- Y₂Ru₃Ga (space group P6₃/mmc, no. 194): DFT (r2SCAN) maximum ρλ over the transport axes 22.5 ×10⁻¹⁶ Ω m², spin polarization of the current -9 %
- CuV₆O₁₅ (space group P1, no. 1): r2SCAN+U Pugh ratio (K/G) 1.78, compressional wave velocity 5.32 km/s, speed of sound (transverse waves) 3.01 km/s, mean sound speed 3.35 km/s, Debye temperature (ΘD) 435 K, minimal lattice thermal conductivity (k_min) 1.2 W/(m K)
- La4CSb2 (space group I4/mmm): r2SCAN+rVV10 λ_dip (reflectance) 400 nm, reflectance at the dip 33 %
- NaPaOS₂ (space group Cmcm, no. 63): DFT (r2SCAN) main component Vzz of the EFG tensor at Na 1.60 ×10²¹ V/m², asymmetry parameter η of the Na EFG tensor 0.31, magnitude of e²qQ/h at the Na site 4.02 MHz, frequency of the uppermost Na NQR line 2.04 MHz, main component Vzz of the EFG tensor at Pa -56.8 ×10²¹ V/m², asymmetry parameter η of the Pa EFG tensor 0.29
- LaAuAl₃ (space group I4mm, no. 107): DFT (r2SCAN) aluminum 3p occupation number per atom 2.2, Al 3p-band center vs. EF (occupied states) -3.07 eV
- RbCeF₄ (space group Pnma, no. 62): r2SCAN+U m(Ce) 0.94 μB
- CsKMgF₄ (space group I4mm, no. 107): DFT (r2SCAN) magnitude of e²qQ/h at the K site 2.09 MHz, frequency of the uppermost K NQR line 1.05 MHz, main component Vzz of the EFG tensor at Mg -1.08 ×10²¹ V/m², asymmetry parameter η of the Mg EFG tensor 0.00, magnitude of e²qQ/h at the Mg site 5.19 MHz, frequency of the uppermost Mg NQR line 1.56 MHz
- PbIn2Br4 (space group C2/m): r2SCAN with spin–orbit coupling VB spin splitting 0.00 meV, α (VB spin splitting) 0.00 eV Å, spin-orbit-induced spin splitting in the conduction band 0.00 meV, SOC-induced spin-splitting parameter α (conduction band) 0.00 eV Å